DFT results

hybrid DFT (HSE06) predicts that a Sb_Al center in zinc-blende aluminum arsenide has a highest stable charge of 2 e and a lowest stable charge of 0.00 e.

LAK on r²SCAN geometries predicts that a Zn atom (bonded to 4 O; 3.90 Å from the defect) (the lower in coupling of 2 such) at interstitial H (charge -1; as H on metal; nearest metals Zn at 1.6 Å, Zn at 1.7 Å, Zn at 2.4 Å, Zn at 2.6 Å and Zn at 3.1 Å) in amorphous oxide of In and Zn in the atomic ratio 1:5 (remark: such values missed their lab check; a learned potential made the glass; usually not the lowest form at this charge; the sign means little, as η is near 1) has a quadrupole coupling C_Q of ⁶⁷Zn of -17.3 MHz.

r²SCAN on r²SCAN+rVV10 geometries predicts that an O atom (bonded to C and 2 Al; one of 2 alike) of gaseous isopropoxodimethylaluminium dimer ([AlMe2(OiPr)]2) (molecule in isolation) has a Bader charge of O (ground state) of -1.44 e and a Bader charge of O (with the core hole, counting its charge) of -0.83 e.

transition-state theory on HSE06-D3(BJ)//r²SCAN+rVV10 predicts that the reaction OH* + BuPO3H2 → O2P(OH)Bu* + H2O (BuPO3H2 = butylphosphonic acid) on Cu2O(100) with 5.6 bridging OH per nm² (a model of copper's native oxide) (1.43 nm² cell, gas at 10 Pa) (remark: r2SCAN+rVV10 missed its lab check on sticking probabilities) has a Arrhenius activation energy of the reaction from the adsorbed state (250 °C) of 0.48 eV, a log10 of the rate constant of the reaction from the adsorbed state in s⁻¹ (250 °C) of 8.3, a log10 of the reverse rate constant in s⁻¹ (250 °C) of 12.9 and a log10 of the reaction probability per collision (250 °C) of 0.0.

PBE0-D3(BJ)//ωB97X-D3(BJ) gives the gas-phase dissociation SiEtF2 → SiF2 + C2H5 (remark: not checked against measurements) a bond dissociation energy at 0 K of 1.74 eV.

RPBE//rev-vdW-DF2 gives BCl2 adsorbed on Ru(0001) precovered with 23.6 B per nm² (1.02 nm² cell) (remark: the same calculation in rev-vdW-DF2 missed its lab check on clean surfaces; the layer has a lower arrangement that the search missed; the search may have missed a lower arrangement of the layer) a formation energy (against HCl(g), BH3(g) and H2(g)) of -2.10 eV.

DD-RSH-CAM gives a Ta_B center in Al7BN8 (Cm, No. 8) (ordered phase of the alloy) a distance from the Ta atom to its nearest neighbour, N (charge -1) of 2.14 Å, a displacement of the Ta atom from the lattice site (charge -1) of 0.34 Å, a distance from the Ta atom to its nearest neighbour, N (charge -2) of 2.06 Å, a displacement of the Ta atom from the lattice site (charge -2) of 0.36 Å, a distance from the Ta atom to its nearest neighbour, N (charge -4) of 2.05 Å and a displacement of the Ta atom from the lattice site (charge -4) of 0.35 Å.

rev-vdW-DF2 gives a single Cl-for-Mo substitution 1.2 Å deep in the Si-terminated (10-11) slab of hexagonal MoSi2 (Cl moves off-site on relaxation) (remark: this method missed its lab check on pure metals; metastable, as the impurity lies lower away from the site) a substitution energy (Cl taken from gaseous HCl minus ½ H2, Mo returned to solid Mo) of 1.35 eV.

DFT (PBEsol) gives ZrO2 (polar orthorhombic, No. 29) doped with Mg and Mo on 3.12% and 3.12% of the cation sites respectively (no applied stress, random alloy modelled by one Zr30MgMoO64 SQS, single-domain, axis convention: 1 the longest axis, 3 parallel to P on the fluorite-referenced branch) (remark: not checked against measurements) a piezoelectric constant d33 of -2.6 pm/V, a piezoelectric constant d31 of -4.8 pm/V, a piezoelectric constant d32 of -3.1 pm/V, a piezoelectric constant d15 of -4.3 pm/V, a piezoelectric constant d24 of 10.3 pm/V and a piezoelectric constant d33,f of a clamped film (along c) of -4.96 pm/V.

DD-PBE0 on HSE06 geometries gives Al on Hf's site in HfZrO4 (Pc) (polar orthorhombic phase, Hf and Zr in alternate (001) planes, charge +1, spin 1, about C1 symmetry, nucleus: Hf with 7 O at 2.02 to 2.23 Å, 3.73 Å from the atom with the most spin) (remark: a lower, rearranged state exists; the isotropic part lacks core polarization) an isotropic ¹⁷⁷Hf hyperfine coupling a of -12.2 MHz and an axial ¹⁷⁷Hf hyperfine coupling b (A∥ = a + 2b) of -0.29 MHz.

rev-vdW-DF2//r²SCAN+rVV10 predicts that HBr on a Si(100)-(2×1) slab whose dimers each hold one OH and one H, with all OH on the same side of the row (coverage 0.85 per nm², reacted: split into Br (unbound) and H (on O), 1 Br-H bond opened) (remark: not checked against measurements; other products may be lower) has a reactive adsorption energy from the gas (negative if exothermic) of -0.50 eV.

r²SCAN+rVV10 gives AlN with dual cation substitution by Mg (16.7%) and Ta (8.33%) in the layered-hexagonal (h-BN-type) phase, layers held planar (epitaxial constraint: wurtzite-phase (0001), biaxial strain -3%, single quasirandom configuration, Al36Mg8Ta4N48) (remark: not checked against measurements) a lattice constant a of 3.084 Å and a lattice constant c of 4.641 Å.

HSE06 (partly with r²SCAN force constants) + T-matrix and Boltzmann transport predicts that a P_O center in wurtzite zinc(II) oxide (P6_3mc, No. 186) (charge 0, 1 unpaired e⁻, defect conc. 1E20/cm³) (remark: the same calculation in r2SCAN missed its lab check; leaves out scattering by the defect's spin or reorientation; the change in the bonds probably reaches beyond the atoms calculated) has a lattice thermal conductivity at 300 K (perpendicular to c) of 28.2 W/(m K) and a lattice thermal conductivity at 300 K (along c) of 31.7 W/(m K).

r²SCAN+rVV10 predicts that a 5-layer stack of WSe2 in AbA CaC AcA CaC AbA stacking (sites lettered from the bottom, anions in capitals) (remark: not checked against measurements) has an interlayer binding energy (per interface) of 22.20 meV/Å², an electrostatic potential step (vacuum above minus below) of 0.0 mV and an out-of-plane 2D polarization (positive upward) of 0.000 pC/m.

ωB97M-V//ωB97X-D3(BJ) predicts that the gas-phase dissociative electron attachment e⁻ + BMe(OMe)2 → B(OMe)2 + CH3⁻ (remark: not checked against measurements) has a thermochemical threshold energy at 0 K of 4.54 eV.

r²SCAN+rVV10 predicts that a free-standing (011) film of 12 cation layers cut from polar orthorhombic (Pca21) ZrO2 (polar axis c, with 1 × (F⁻ added on the positive face and O replaced by F on the negative face) per 38 Å² cell) (remark: not checked against measurements) has an effective coordination number in cation layer 1 (counted from the polarization's positive face) of 5.5, an effective coordination number in cation layer 2 (counted from the polarization's positive face) of 6.5, an effective coordination number in cation layer 3 (counted from the polarization's positive face) of 6.8, an effective coordination number in cation layer 4 (counted from the polarization's positive face) of 6.7, an effective coordination number in cation layer 5 (counted from the polarization's positive face) of 6.7 and an effective coordination number in cation layer 6 (counted from the polarization's positive face) of 6.7.

r²SCAN+rVV10 gives a 4-atom Pd cluster on graphene (lowest form found, unreacted with the surface) (remark: this method missed its lab check) a binding energy per atom against isolated adatoms (positive if bound) of 0.80 eV, an energy to detach one atom as an isolated adatom of 1.72 eV, a binding energy per atom against free atoms (positive if bound) of 2.31 eV and an energy to split into adsorbed clusters of 2 and 2 atoms of 1.98 eV.

HSE06 on r²SCAN geometries predicts that a Ga atom (bonded to 4 O; 3.19 Å from the defect) at interstitial H (charge -1; as H on metal; nearest metals Zn at 1.7 Å, Zn at 1.8 Å, In at 2.4 Å, In at 3.2 Å and Ga at 3.2 Å) in amorphous indium gallium zinc oxide with an atomic ratio of In:Ga:Zn = 4:2:3 (remark: such values missed their lab check; a learned potential made the glass; usually not the lowest form at this charge; includes a lasting rearrangement of the glass) has a quadrupole coupling C_Q of ⁷¹Ga of -12.7 MHz.

r²SCAN on HSE06 geometries predicts that Al on Si's site next to F on O's site in alpha-quartz SiO2 (P3221) (charge -1, spin 1/2, about C1 symmetry, nucleus: O with 2 Si at 1.60 to 1.65 Å, 1.65 Å from the atom with the most spin) (remark: this charge is never the stable one; in a test radical the isotropic part was over 25% off the all-electron value) has an isotropic ¹⁷O hyperfine coupling a of -60.9 MHz and an axial ¹⁷O hyperfine coupling b (A∥ = a + 2b) of -3.44 MHz.

r²SCAN+rVV10//rev-vdW-DF2 predicts that TiF4(g) + 12 SiH2Cl2(g) → TiSi2(s) + 8 SiHCl3(g) + 2 SiF2(g) + 8 H2(g) (remark: this method missed its lab check, putting depositions too far uphill) has an electronic reaction energy of 1.86 eV, a reaction free energy with each gas at 1 bar (200 °C) of -0.76 eV, a reaction free energy with each gas at 1 bar (300 °C) of -1.23 eV and a reaction free energy with each gas at 1 bar (400 °C) of -1.71 eV.

r²SCAN+rVV10 with HSE06 band edges predicts that Ru on W's site in 2H-WS2 (P63/mmc) (remark: less sure for a partly filled d or f shell) has a transition level above valence band (+1/0) of 0.50 eV and a transition level below conduction band (+1/0) of 1.08 eV.

ωB97M-V//ωB97X-D3(BJ) gives the dissociation of gas-phase SeOF4⁺ into SeF4⁺ and O (remark: not checked against measurements) a dissociation energy at 0 K of 1.96 eV.

DFT (LDA) predicts that perovskite (SrHfO3)_8 containing 1 Hf-site Mg and 2 Sr-site La (most favorable arrangement found, cell and ions relaxed, space group P1, referred to pseudo-cubic axes a ≤ b ≤ c) (remark: the same calculation in PBEsol on the r2SCAN+rVV10 structure missed its lab check) has an optical permittivity along a of 4.46, an optical permittivity along b of 4.53 and an optical permittivity along c of 4.52.

r²SCAN+rVV10 predicts that the reaction NH2* + H2S → SH* + NH3 (surface group's replacement) on β-Si3N4(10-10) bearing 4.5 NH2 groups and 4.5 NH groups per nm² (lateral cell area of 1.32 nm²) has a zero-point correction to the activation barrier (from an intermediate) of 0.06 eV, a zero-point correction to the transition-state energy (relative to the separated reactants) of 0.18 eV, a zero-point correction to the adsorption energy before reaction of 0.06 eV and a zero-point correction to the reaction energy (from the separated reactants to the separated products) of 0.05 eV.